We ran rev-vdW-DF2 on RuC4O4 (ruthenium tetracarbonyl) (#72) (remark: doubtful) and found that its m_e* is 1.66 m₀.